Within HSE06 on r2SCAN geometries, an O atom (bonded to 1 In, 1 Ga and 1 Zn; to 2 Ga and 1 Zn without the defect; 3.03 Å from the defect) at an O vacancy (charge 0; the missing O was bonded to 1 In, 1 Ga and 1 Zn; nearest metals In at 1.7 Å, Zn at 2.0 Å, Ga at 2.1 Å, Zn at 2.8 Å and Ga at 3.1 Å) in melt-quenched amorphous InGaZnO4 (quench rate 3 K/ps) (remark: such values missed their lab check; a learned potential made the glass; it may ionize in a larger cell) is found to have a quadrupole coupling C_Q of ¹⁷O of 5.55 MHz.